r2SCAN+rVV10 predicts that the band of the antisymmetric Si-C stretch of CH3 bonded to Si (mixed with the rock of CH3 bonded to Si; the lower in wavenumber of 2 such; one mode per cell) at the reacting site after the step SiMe3(NMe2) → SiMe3* + NMe2* on bare GaN(10-10) (cell area 1.0 nm²) (remark: the product may have lower forms) has a harmonic vibrational frequency of 638 1/cm.

DFT (r2SCAN) predicts that an O atom (neighbours Ga at 1.82 Å (which has 4 O), Ga at 1.85 Å (4 O), In at 2.15 Å (5 O); 3.75 Å from the defect) at an O vacancy (charge +2; the missing O was bonded to 1 In, 1 Ga and 2 Zn; nearest metals Zn at 1.9 Å, Ga at 2.2 Å, In at 2.6 Å, Zn at 2.7 Å and Zn at 3.0 Å) in low-density amorphous InGaZnO4 (4.75 g/cm³) (remark: not checked against measurements; a learned potential made the glass; includes a lasting rearrangement of the glass; without the cell's charged background, about 0.2 eV higher per unit of positive charge; with the core hole its sign may differ) has an initial-state contribution to the O 1s binding energy shift from the average over O atoms in the defect-free film of 0.05 eV and an initial-state chemical shift of the O 1s XPS binding energy from the same atom's defect-free value of -0.73 eV.

LAK with a full core hole on r2SCAN geometries gives an O atom (neighbours Ga at 1.89 Å (which has 4 O), In at 2.11 Å (5 O), Ga at 2.16 Å (5 O), In at 2.21 Å (6 O)) in non-crystalline In–Ga–Zn oxide with [In]:[Ga]:[Zn] = 1:4:1 (sample 2, generated by quenching, no defect introduced, smeared by 1 eV, energy axis anchored to the peak position measured for ZnO) (remark: not checked against measurements; a learned potential made the glass) an O K-edge absorption cross section at the 1st of 4 peaks of 1.02 Mb, a peak absorption cross section at the oxygen K edge (2nd peak out of 4) of 0.98 Mb, an absolute height of the 3rd of 4 oxygen K-edge absorption peaks of 0.67 Mb and a σ_peak (O K-edge, peak 4 of 4) of 0.37 Mb.

DFT (r2SCAN) gives interstitial O near the interface of amorphous HfO2 on amorphous Al2O3 (0.1 Å into the amorphous Al2O3 from interface 2, bonded to 1 Al + 2 Hf + 1 O at charge 0, bonded to 1 Al + 2 Hf at charge -2, Fermi level at the VBM of amorphous HfO2, against O2 molecules) (remark: one site in one model; not converged with the cell's size; not checked against measurements) a ΔHf (q = 0) of 0.70 eV and a ΔHf (q = -1) of 1.68 eV.